DFT results

Crystal & Symmetry & System & Method & Remark & Substitutional energy [eV] \\
\hline
orthorhombic tungstia & No. 60 & point defect Mg$_{\mathrm{W}}$, 1 of 8 replaced & r2SCAN+rVV10 & doubtful: it includes the strain energy of another functional's geometry & 8.0 \\
Cs$_{2}$Pt$_{3}$Se$_{4}$ & No. 69 & point defect P$_{\mathrm{Se}}$, 1 of 16 replaced & vdW-DF-cx & doubtful: it includes the strain energy of another functional's geometry & 0.9 \\